Computed values

Task: estimate the optB88-vdW//rev-vdW-DF2 result for SiHF<sub>2</sub>* dissociation to SiF<sub>2</sub>* + H* at the (211) surface of iridium (remark: the same calculation in rev-vdW-DF2 missed its lab check; the saddle is mainly another motion than the bond's breaking).
Answer: activation energy from the adsorbed reactant 0.05 eV

Q: What does r2SCAN+rVV10 give for a 4-atom Ag cluster on bare AlN(10-10) (unreacted with the surface) (remark: this method missed its lab check)?
A: The energy of the heaped or upright form less the flat-lying form is 0.55 eV.

Q: What does r2SCAN with HSE06 band edges give for a Ru dopant on a Si site in Si<sub>2</sub>ON<sub>2</sub> in #36 (remark: less sure for a partly filled d or f shell; an unsure finite-size correction; a charge may not be stable; the host's gap may be too narrow)?
A: The (3−/2−) triple acceptor level above the valence band is 5.15 eV and the (3−/2−) triple acceptor level below the conduction band is 1.47 eV.

Q: What does r2SCAN+rVV10 give for a free-standing (100) film of 4 cation layers cut from rock salt (Fm-3m) MgO (bare) (remark: not checked against measurements; the k-mesh can miss a band edge)?
A: The mean IE of the two faces is 5.47 eV, the average electron affinity (EA) of the top and bottom surfaces is 1.29 eV and the computed band-gap energy (counting any surface states) is 4.18 eV.

Q: What does PBE0-D3(BJ)//ωB97X-D3(BJ) give for the gas-phase dissociative ionization e⁻ + Ga(OMe) → Ga⁺ + OCH3 + 2 e⁻ (remark: not checked against measurements)?
A: The thermodynamic threshold (T = 0 K) is 9.93 eV.

When Si (Fd-3m) is measured, the defect level above the valence band is 0.28 eV (for C, donor, interstitial carbon (split-interstitial)).
Task: estimate the HSE06 result for C in an interstitial position in diamond cubic Si in #227 (in its lowest form at each charge).
Answer: (0/+) donor level above the valence band 0.30 eV, pressure coefficient of the energy separation from the VBM up to the (+1/0) level -10 meV/GPa and pressure derivative of the (+1/0) level depth below the conduction-band minimum -8 meV/GPa

Task: estimate the LAK on r2SCAN geometries result for an O atom (bonded to 3 In and 1 Ga; 3.54 Å from the defect) at interstitial H (charge +1; as a hydroxyl; nearest metals Zn at 2.3 Å, Zn at 2.4 Å, Zn at 2.5 Å, In at 2.5 Å and In at 2.7 Å) in InGaZnO<sub>4</sub> in the amorphous phase (remark: such values missed their lab check; a learned potential made the glass).
Answer: C_Q(¹⁷O) 2.04 MHz

Q: What does optB88-vdW//rev-vdW-DF2 give for the reaction Mo((CH3)3CN)2(N(CH3)2)2* + O* → Mo((CH3)3CN)2(CH3NCH2)(N(CH3)2)* + OH* on Mo(321) (remark: this method puts whole depositions too far uphill)?
A: The ΔE of reaction with adsorbates at infinite separation is -0.55 eV.

Task: estimate the transition-state theory on HSE06-D3(BJ)//r2SCAN+rVV10 result for tricarbonyl(trimethylenemethane)ruthenium adsorbed on a full inhibitor layer of acetic acid (bound by AcOH + OH* → C2H3O2* + H2O; 5.7 per nm²) on wurtzite-type CoO(0001) surface with a bridging OH coverage of 5.7 nm⁻² (model of the native oxide of Co) (1.40 nm² cell, gas at 10 Pa) (remark: not checked against measurements; with estimated vibrations).
Answer: log₁₀ of the equilibrium fractional surface coverage of the undissociated molecule at 250 °C, reactions excluded -10.4

Task: estimate the B2GP-PLYP-D3(BJ)//ωB97X-D3(BJ) result for the gas-phase dissociative electron attachment e⁻ + HfMe4 → HfMe3 + CH3⁻ (remark: not checked against measurements).
Answer: thermodynamic threshold (T = 0 K) 3.55 eV

Q: What does r2SCAN + transition-state theory with r2SCAN vibrations give for the Al adatom on Al-terminated L12 Al3Zr(110) (ideal cut, lowest-energy termination) (remark: this method missed its lab check on pure metals' adatoms)?
A: The lg D<sub>defect</sub> (D in cm²/s, 300 °C, ⊥ [001]) is -5.7, the log10 of the surface-layer thickness–diffusivity product for mass transport (δD, cm^3 s^-1), 100 °C, across [001], at exact stoichiometry is -21.5, the log10 of the surface-layer thickness–diffusivity product for mass transport (δD, cm^3 s^-1), 300 °C, across [001], at exact stoichiometry is -17.3 and the log10 of the surface-layer thickness–diffusivity product for mass transport (δD, cm^3 s^-1), 400 °C, across [001], at exact stoichiometry is -16.1.

Task: estimate the rev-vdW-DF2//r2SCAN+rVV10 result for HfCl4 adsorbed on a full inhibitor layer of (dimethylamino)trimethylsilane (bound by SiMe3(NMe2) + H* → SiC3H9* + C2H7N; 2.7 per nm²) on amorphous WO<sub>3</sub> with 4.1 OH/nm² (model of the native oxide on W) (1.46 nm² cell) (remark: not checked against measurements; one patch of a glass that a learned potential made).
Answer: energy of molecular adsorption, with negative values meaning bound -0.35 eV

Task: estimate the rev-vdW-DF2//r2SCAN+rVV10 result for the reaction Sb2(g) → Sb2* (adsorption of a growth species) on clean 2×1 Si(001) with all top-layer sites occupied by germanium (2.36 nm² cell) (remark: not checked against measurements).
Answer: adsorption energy E<sub>ads</sub> (negative if bound) -3.07 eV

Task: estimate the rev-vdW-DF2//r2SCAN+rVV10 result for the removal of one surface atom as Ag(g) on Ag(100) + 18.1 Br/nm² (adsorbed on the bare surface) (1.33 nm² cell) (remark: not checked against measurements; a rebuilt layer, which a real surface needn't reach; an upper bound).
Answer: removal energy at the easiest site found, with any ligands taken from the surface 3.31 eV

Q: What does PBEsol give for the band of the O-H stretch of weakly hydrogen-bonded OH bonded to Si (one mode per cell) at the reacting site before the step O-H* + Ru(EtCp)(dmpd) → O-Ru(EtCp)* + Hdmpd (dmpd = 2,4-dimethylpentadienyl) on α-cristobalite SiO2(101) with 4.9 single silanols per nm² (1.6 nm² cell) (remark: not checked against measurements)?
A: The absolute IR intensity A per cell (E-field perpendicular to the surface) is 15 km/mol.

Q: What does ωB97M-V/SMD//B3LYP-D4 give for aqueous Si-O scission with NH<sub>3</sub> as the etching species (Si(OSiH<sub>3</sub>)(OH)<sub>2</sub>-OSiH<sub>3</sub> cluster for SiO<sub>2</sub>) (3 further explicit waters, etchant at 1 mol/L, associative path) (remark: this method missed its lab check)?
A: The Gibbs energy change ΔG for forming the prereaction complex from the separated reactants at 25 °C is 16.0 kJ/mol, the G(TS1) − G(separated reactants) for Si–N formation at 25 °C is 54.2 kJ/mol, the Gibbs free energy of the first intermediate (adduct) relative to the separated reactants at 25 °C is 43.0 kJ/mol, the ΔG of TS2 vs. separated reactants (Si–O formation, 25 °C) is 84.2 kJ/mol, the ΔG(separated reactants → adduct Int2) at 25 °C is 81.0 kJ/mol and the ΔG(separated reactants → TS3) at 25 °C with 3 H transfers in TS3 is 121.9 kJ/mol.

Q: What does HSE06 give for Al substituting for Zn, with H added, near the a-HfO<sub>2</sub>/a-InGaZn<sub>4</sub>O<sub>7</sub> interface (6.8 Å into the amorphous InGaZn4O7 from interface 1) (remark: one site in one model; shallow levels aren't counted)?
A: The lowest-formation-energy charge state across the whole amorphous InGaZn<sub>4</sub>O<sub>7</sub> band gap is 2 e.

Task: estimate the r2SCAN+rVV10 result for wurtzite AlN co-doped with Ca (16.7% of cation sites) and Ti (16.7% of cation sites) ((0001) film at 0% biaxial strain, one quasi-random Al32Ca8Ti8N48 cell, single domain) (remark: not checked against measurements).
Answer: C<sub>11</sub> 289 GPa, C<sub>12</sub> 135 GPa, C<sub>13</sub> 114 GPa, C<sub>33</sub> 243 GPa and C<sub>44</sub> 85 GPa

Q: What does r2SCAN+rVV10//rev-vdW-DF2 give for Ru(10-15): C<sub>2</sub>H<sub>4</sub>* → 2 CH<sub>2</sub>* (remark: not checked against measurements)?
A: The ΔE of reaction with adsorbates at infinite separation is 0.03 eV.

Task: estimate the r2SCAN result for an O atom (bonded to 2 In and 1 Zn at 1.90 to 2.16 Å) in a-InGaZnO (In:Ga:Zn = 5:1:6) (defect-free, quenched sample 2) (remark: such values missed their lab check; a learned potential made the glass).
Answer: C_Q(¹⁷O) 3.26 MHz and quadrupolar asymmetry 0.56

Task: estimate the r2SCAN ΔSCF result for the O vacancy complexed with H in an interstitial position in monoclinic HfO<sub>2</sub> in #14 (charge -1, on the O site with 4 Hf at 2.14 to 2.25 Å, atom: Hf with 1 H at 1.97 Å and 6 O at 2.07 to 2.28 Å, 2.0 Å from the defect) (remark: such values missed their lab check, which had only other elements; the frozen core may make Hf's shifts 10 to 20% too large).
Answer: Hf 4f BE shift vs. pristine crystal -1.21 eV, initial-state component of the hafnium 4f XPS chemical shift, referenced to the defect-free host -0.63 eV and ΔE<sub>B</sub>(Hf 4f) due to final-state effects (vs. the pristine host) -0.58 eV

Task: estimate the scalar-relativistic MP2 result for a pair of neutral Xe and Hg atoms in vacuum (lowest electronic state found, classical scattering by the repulsive part of the potential, by centre-of-mass energy) (remark: not checked against measurements).
Answer: transport cross-section σ<sub>tr</sub> at E = 100 eV 6.14 Å², transport cross-section σ<sub>tr</sub> at E = 300 eV 4.01 Å², transport cross-section σ<sub>tr</sub> at E = 1000 eV 2.34 Å² and transport cross-section σ<sub>tr</sub> at E = 3000 eV 1.30 Å²

Task: estimate the r2SCAN result for AlNi in #221 (in uniaxial strain normal to (111), lateral lattice held) (remark: past the first instability in r2SCAN).
Answer: d(Ni–Al) of the most stretched bond at tensile strain ε = 15% 2.849 Å, d(Ni–Al) of the most stretched bond at tensile strain ε = 18% 2.923 Å, d(Ni–Al) of the most stretched bond at tensile strain ε = 21% 2.997 Å, d(Ni–Al) of the most stretched bond at tensile strain ε = 24% 3.072 Å, d(Ni–Al) of the most stretched bond at tensile strain ε = 27% 3.146 Å and d(Ni–Al) of the most stretched bond at tensile strain ε = 30% 3.220 Å

Q: What does r2SCAN with HSE06 band edges give for a Sb dopant on an Al site in α-Al<sub>2</sub>O<sub>3</sub> in #167 (in the growth that favours it most, with chemical potentials relative to the elements of 0 eV for Sb and -4.66 eV for Al) (remark: an unsure finite-size correction; not checked against measurements)?
A: The ΔE<sub>f</sub>(q = -4) with the Fermi energy at the VBM is 34.32 eV.

Q: What does r2SCAN+rVV10 give for tetragonal (P42/nmc) ZrO2 with Yb on 6.25% of the cation sites and compensating vacancies on 1.56% of the O sites (stress-free, one quasi-random Zr30Yb2O63 cell)?
A: The mean net Bader charge of Yb is 2.24 e, the mean net Bader charge of Zr is 2.69 e and the mean net Bader charge of O is -1.35 e.

Q: What does PBEsol give for the band of the torsion of NH2 bonded to Mo (one mode per cell) at the reacting site after the step N-MoCl4* + NH3 → N-MoCl3(NH2)* + HCl (earlier: MoCl5 binds at N-H and loses Cl as HCl; one surface proton had also moved) on β-Si3N4(0001) with 6.0 NH2 and 6.0 NH per nm² (1.5 nm² cell) (remark: such values missed their lab check in r2SCAN+rVV10; the product may have lower forms; less sure, as it couples to atoms that were held)?
A: The harmonic frequency ω is 522 cm^-1.

Task: estimate the scalar-relativistic ωB97M-V result for an isolated Ba⁰–Ba⁰ atom pair (lowest electronic state found, relative to the separate atoms) (remark: not checked against measurements).
Answer: interatomic potential energy U(r) at r = 1.4 Å 95.51 eV, interatomic potential energy U(r) at r = 1.5 Å 69.70 eV, interatomic potential energy U(r) at r = 1.6 Å 50.09 eV, interatomic potential energy U(r) at r = 1.8 Å 26.47 eV, interatomic potential energy U(r) at r = 2 Å 13.93 eV and interatomic potential energy U(r) at r = 2.2 Å 7.292 eV

Task: estimate the HSE06 result for a Si dangling bond (backed by three O) near the interface of SiO2 on Si(110) (4.3 Å into the amorphous SiO2 from interface 2, total charge 0, reaction: Si• + H2 → Si-H + H) (remark: one path at one site in one model; this method missed its lab check).
Answer: energy of the transition state with respect to the neutral dangling bond plus free H<sub>2</sub> 0.59 eV and reaction energy ΔE<sub>r</sub> with non-interacting reactants and non-interacting products 0.28 eV

Q: What does ωB97M-V/SMD//B3LYP-D4 with 12 explicit outer waters give for [CdCl(OH)(H<sub>2</sub>O)<sub>4</sub>](aq) (octahedral, singlet)?
A: The net IAO charge on the outer-sphere waters is 0.05 e.

Task: estimate the transition-state theory on optB88-vdW//r2SCAN+rVV10 result for the reaction O-[C6H11]* + Hf(NMe2)4 → O-Hf(NMe2)3* + [C6H11]NMe2 (Hf(NMe2)4 = tetrakis(dimethylamido)hafnium) at a full inhibitor layer of 3-hexyne (bound by hexyne + H* → C6H11*; 2.7 per nm²) on a-TiO<sub>2</sub> with an OH site density of 4.1 sites/nm² (1.46 nm² cell, gas at 10 Pa) (remark: not checked against measurements; one patch of a glass that a learned potential made; with estimated vibrations).
Answer: log10 k<sub>fwd</sub> (k<sub>fwd</sub> in s⁻¹, adsorbed reactant) at 250 °C 0.3

Q: What does LAK on r2SCAN geometries give for a Ga atom (bonded to 5 O at 1.83 to 1.98 Å) in Ga<sub>2</sub>O<sub>3</sub> in the amorphous phase (defect-free, quenched sample 1) (remark: such values missed their lab check; a learned potential made the glass; the sign means little, as η is near 1)?
A: The C_Q(⁷¹Ga) is -17.0 MHz.

Task: estimate the r2SCAN result for an In atom (neighbours O at 2.11, 2.16, 2.20, 2.25, 2.25 and 2.26 Å; nearest metal Zn at 3.03 Å; 4.66 Å from the defect) at an O vacancy (charge +1; the missing O was bonded to 1 In, 1 Ga and 2 Zn; nearest metals Ga at 1.7 Å, Zn at 2.2 Å, In at 2.4 Å, Zn at 2.9 Å and Ga at 3.2 Å) in a-InGaZnO (In:Ga:Zn = 1:1:2) (remark: a learned potential made the glass; this form is never the stable one in HSE06).
Answer: local s spin magnetization inside the PAW sphere 0.002 electrons, p component of the local spin magnetization in the PAW sphere 0.002 electrons and local d spin magnetization in the PAW sphere 0.001 electrons